Simulation summary

According to r2SCAN, a Ga atom (bonded to 5 O at 1.85 to 2.02 Å) in amorphous InGaZnO4 of low density (4.75 g/cm³) (defect-free, quenched sample 6) (remark: such values missed their lab check; a learned potential made the glass) has a C_Q(⁷¹Ga) of -10.4 MHz and an EFG tensor asymmetry of 0.44.
According to r2SCAN with semicore states, a Ga atom (bonded to 5 O at 1.80 to 2.22 Å) in a-Ga2O3 (defect-free, melt-quenched sample 3) (remark: such values missed their lab check; a learned potential made the glass) has a C_Q(⁷¹Ga) of 25.8 MHz.
At the r2SCAN level, a Ga atom (bonded to 4 O; 3.39 Å from the defect) at interstitial H (charge +1; as a hydroxyl; nearest metals Ga at 2.3 Å, Ga at 2.4 Å, Ga at 2.5 Å, Ga at 2.8 Å and Ga at 3.4 Å) in amorphous oxide of In and Ga in the atomic ratio 1:5 (remark: such values missed their lab check; a learned potential made the glass; includes a lasting rearrangement of the glass) shows a C_Q(⁷¹Ga) of 16.9 MHz and an EFG tensor asymmetry of 0.88.
At the HSE06 on r2SCAN geometries level, a Ga atom (bonded to 4 O at 1.88 to 1.89 Å) in amorphous oxide of Ga and Zn in the atomic ratio 1:1 (defect-free, melt-quenched sample 1) (remark: such values missed their lab check; a learned potential made the glass) shows a C_Q(⁷¹Ga) of 13.0 MHz.